Calculated properties

As measured, UN (Fm-3m) has an ordered moment of 0.75 μB (NaCl type, for U, 0 K, neutron diffraction). the uranium nitride UN in Fm-3m, cubic was studied in PBE+D3, where its local spin moment on U equals 0.97 Bohr magnetons.
In experiments on TiSrO3 (Pm-3m), the C44 is 124 GPa (single crystal). Within HSEsol, cubic perovskite TiSrO3 is found to have a C33 of 384 GPa, a C44 of 130 GPa and a C66 of 130 GPa.